Computed values

formula	symmetry	case	experimental value	method	result
In<sub>3</sub>GaTe<sub>2</sub>S<sub>2</sub>	Pm, #6	-	-	DFT-PBEsol	density 5.724 g/cm3; average nearest-neighbor distance 2.558 Å; a-axis length 4.737 Å; unit cell dimension b 4.130 Å; cell length c 10.88 Å; angle β between the conventional lattice vectors a and c 90.31 deg
Cr-Fe-Ir compound CrFeIr<sub>6</sub>	P4/mmm, #123	superlattice period 1 + 1	-	DFT-PBEsol	density 19.44 g/cm3; average nearest-neighbor distance 2.659 Å; a-axis length 5.344 Å; cell length c 3.772 Å; mean interatomic distance between chromium and its 12 nearest neighbouring atoms 2.663 Å; mean interatomic distance between iron and its 12 nearest neighbouring atoms 2.677 Å
Hf2NiCu3AlGa	P3m1	2 + 2 superlattice	-	DFT-r2SCAN	density 9.955 g/cm3; average nearest-neighbor distance 2.515 Å; a-axis length 4.139 Å; cell length c 15.81 Å; mean interatomic distance between aluminum and its 6 nearest neighbouring atoms 2.486 Å; mean interatomic distance between gallium and its 6 nearest neighbouring atoms 2.491 Å
Ba<sub>2</sub>La<sub>2</sub>Cu<sub>2</sub>Se<sub>3</sub>S<sub>3</sub>	Pm, #6	superlattice period 1 + 1	-	DFT-HSE06	density 5.023 g/cm3; average nearest-neighbor distance 2.726 Å; a-axis length 8.974 Å; unit cell dimension b 4.203 Å; cell length c 9.094 Å; angle β between the conventional lattice vectors a and c 102.5 deg
Ni-Au compound Ni<sub>3</sub>Au	C2/m, #12	-	-	DFT-PBEsol	density 12.73 g/cm3; average nearest-neighbor distance 2.489 Å; a-axis length 8.430 Å; unit cell dimension b 2.646 Å; cell length c 4.450 Å; angle β between the conventional lattice vectors a and c 101.5 deg
Ir-Cd compound IrCd<sub>4</sub>	Ccce, #68	-	-	DFT-PBEsol	density 9.182 g/cm3; average nearest-neighbor distance 2.694 Å; a-axis length 6.229 Å; unit cell dimension b 11.97 Å; cell length c 6.227 Å; mean interatomic distance between cadmium and its 9 nearest neighbouring atoms 3.113 Å
Hf<sub>2</sub>Zr<sub>2</sub>FeCoNi<sub>2</sub>	Amm2, #38	superlattice period 1 + 1	-	DFT-r2SCAN	density 10.01 g/cm3; average nearest-neighbor distance 2.639 Å; a-axis length 8.264 Å; unit cell dimension b 3.201 Å; cell length c 9.675 Å; mean interatomic distance between cobalt and its 9 nearest neighbouring atoms 2.667 Å
Zr<sub>2</sub>CuAsP	P3m1, #156	superlattice period 4 + 4	-	DFT-r2SCAN	density 6.777 g/cm3; average nearest-neighbor distance 2.489 Å; a-axis length 3.867 Å; cell length c 26.62 Å; mean interatomic distance between arsenic and its 3 nearest neighbouring atoms 2.471 Å; mean interatomic distance between phosphorus and its 3 nearest neighbouring atoms 2.419 Å
InGaAl2N3P	R3m, rhombohedral	2 + 2 superlattice	-	DFT-r2SCAN	density 4.668 g/cm3; average nearest-neighbor distance 2.000 Å; a-axis length 3.217 Å; cell length c 74.18 Å; mean nearest-neighbour distance of Ga 1.934 Å; mean nearest-neighbour distance of In 2.219 Å
In<sub>3</sub>AsSb<sub>2</sub>	F222, #22	-	-	DFT-r2SCAN	density 7.059 g/cm3; average nearest-neighbor distance 2.925 Å; a-axis length 3.199 Å; unit cell dimension b 8.053 Å; cell length c 24.21 Å; mean interatomic distance between indium and its 6 nearest neighbouring atoms 3.041 Å
Ti-Cu-Au compound TiCuAu	P6/mmm, #191	superlattice period 2 + 2	-	DFT-r2SCAN	density 11.18 g/cm3; average nearest-neighbor distance 2.522 Å; a-axis length 4.502 Å; cell length c 10.43 Å; mean interatomic distance between gold and its 11 nearest neighbouring atoms 2.800 Å; mean interatomic distance between copper and its 11 nearest neighbouring atoms 2.741 Å
Ti<sub>6</sub>GeSb	C2/m, #12	superlattice period 2 + 2	-	DFT-r2SCAN	density 5.951 g/cm3; average nearest-neighbor distance 2.720 Å; a-axis length 10.43 Å; unit cell dimension b 5.541 Å; cell length c 9.301 Å; angle β between the conventional lattice vectors a and c 90.02 deg
V-Ru-Ir compound V<sub>2</sub>Ru<sub>3</sub>Ir<sub>3</sub>	R-3m, #166	superlattice period 2 + 2	-	DFT-r2SCAN	density 14.95 g/cm3; average nearest-neighbor distance 2.666 Å; a-axis length 5.360 Å; cell length c 26.30 Å; mean interatomic distance between iridium and its 12 nearest neighbouring atoms 2.689 Å; mean interatomic distance between ruthenium and its 12 nearest neighbouring atoms 2.674 Å
Ag-Al compound Ag<sub>3</sub>Al	Pmmn, #59	-	Ag3Al (Mn type (cP20), P4332): density = 8.7 g/cm³	DFT-r2SCAN	density 8.750 g/cm3; average nearest-neighbor distance 2.829 Å; a-axis length 4.624 Å; unit cell dimension b 5.737 Å; cell length c 5.016 Å; mean interatomic distance between silver and its 12 nearest neighbouring atoms 2.868 Å
SrCaNi<sub>2</sub>Sn<sub>2</sub>Ge<sub>4</sub>	Aem2, #39	superlattice period 2 + 2	-	DFT-r2SCAN	density 6.272 g/cm3; average nearest-neighbor distance 2.592 Å; a-axis length 12.63 Å; unit cell dimension b 6.336 Å; cell length c 10.23 Å; mean interatomic distance between strontium and its 17 nearest neighbouring atoms 3.427 Å
Nb-Mo-Ru-Co compound NbMoRu<sub>2</sub>Co<sub>2</sub>	P-3m1, #164	superlattice period 2 + 2	-	DFT-r2SCAN	density 10.57 g/cm3; average nearest-neighbor distance 2.482 Å; a-axis length 4.185 Å; cell length c 10.54 Å; mean interatomic distance between molybdenum and its 11 nearest neighbouring atoms 2.624 Å; mean interatomic distance between niobium and its 11 nearest neighbouring atoms 2.655 Å
barium indium tin hydride (BaInSnH)	P3m1, #156	-	-	DFT-HSE06	density 5.784 g/cm3; average nearest-neighbor distance 2.373 Å; a-axis length 4.767 Å; cell length c 5.426 Å; mean interatomic distance between barium and its 3 nearest neighbouring atoms 2.785 Å
FeCoZnSi	P4/mmm	1 + 1 superlattice	-	DFT-PBEsol	density 7.995 g/cm3; average nearest-neighbor distance 2.376 Å; a-axis length 3.874 Å; cell length c 5.766 Å; mean interatomic distance between iron and its 13 nearest neighbouring atoms 2.533 Å; mean interatomic distance between cobalt and its 13 nearest neighbouring atoms 2.531 Å
CsCl-type RhGa	-	-	a = 3.01 Å (CsCl type)	DFT-r2SCAN	density 10.56 g/cm3; average nearest-neighbor distance 2.602 Å; a-axis length 3.005 Å; mean interatomic distance between gallium and its 8 nearest neighbouring atoms 2.602 Å
SnSeS	P-3m1, #164	superlattice period 4 + 4	-	HSE06+D3	density 5.086 g/cm3; average nearest-neighbor distance 2.628 Å; a-axis length 3.730 Å; cell length c 24.90 Å; mean interatomic distance between selenium and its 3 nearest neighbouring atoms 2.677 Å; mean interatomic distance between sulfur and its 3 nearest neighbouring atoms 2.580 Å
Mn<sub>2</sub>Co<sub>2</sub>Pt<sub>2</sub>AlGa	P-4m2, #115	superlattice period 1 + 1	-	DFT-PBEsol	density 11.45 g/cm3; average nearest-neighbor distance 2.557 Å; a-axis length 4.184 Å; cell length c 5.918 Å; mean interatomic distance between aluminum and its 8 nearest neighbouring atoms 2.557 Å; mean interatomic distance between gallium and its 8 nearest neighbouring atoms 2.567 Å
SnPbSb<sub>2</sub>O<sub>4</sub>ICl	Amm2, #38	superlattice period 1 + 1	-	DFT-HSE06	density 6.201 g/cm3; average nearest-neighbor distance 2.396 Å; a-axis length 5.451 Å; unit cell dimension b 5.628 Å; cell length c 13.89 Å; mean interatomic distance between lead and its 4 nearest neighbouring atoms 2.637 Å
tungsten boride (WB<sub>4</sub>)	Immm, #71	-	WB4 (P63/mmc): density = 10.158 g/cm³	DFT-r2SCAN	density 8.821 g/cm3; average nearest-neighbor distance 1.872 Å; a-axis length 2.976 Å; unit cell dimension b 4.973 Å; cell length c 5.776 Å; mean interatomic distance between tungsten and its 12 nearest neighbouring atoms 2.283 Å
zirconium oxide (ZrO<sub>2</sub>)	Pnma, #62	-	ZrO2 (phase not stated): density = 6.1 g/cm³ (ceramic, approximate value)	DFT-HSE06	density 4.732 g/cm3; average nearest-neighbor distance 2.082 Å; a-axis length 10.15 Å; unit cell dimension b 3.269 Å; cell length c 5.215 Å; mean interatomic distance between zirconium and its 6 nearest neighbouring atoms 2.102 Å